Calculations on NiBi3 (Pnma) with r2SCAN meta-GGA yield a volume of 28 Å³ per atom.
Calculations on TaV2N3 (P-6m2) with r2SCAN meta-GGA yield a net magnetic moment of 0.0 μB per atom.
Calculations on Mn6LiGe4Si2 (P6/mmm) with DFT (PBE) yield a density of 6.35 g/cm³, an energy above competing phases of 45 meV/atom, a cohesive energy of 3.99 eV/atom and a states at Fermi level of 0.62 per eV per atom.
Calculations on nickel(III) phosphate (C2/c) with r2SCAN+rVV10 yield a volume of 10 Å³ per atom.
With r2SCAN meta-GGA, we obtain for AgF2 (Cmce) a formation energy of -1.3 eV per atom. In experiments on AgF2 (Pbca), the formation enthalpy is -359.6 kJ/mol (298 K).
Calculations on AlFeMn6Si2 (Cmcm) with r2SCAN meta-GGA yield a density of 6.01 g/cm³, a cohesive energy of 3.90 eV/atom and a states at Fermi level of 0.38 per eV per atom.
Calculations on AgKBr3 (Pnma) with HSEsol yield a formation energy of -0.9 eV per atom.
Calculations on Rb2KAu7 (P3m1) with r2SCAN meta-GGA yield a volume of 26 Å³ per atom.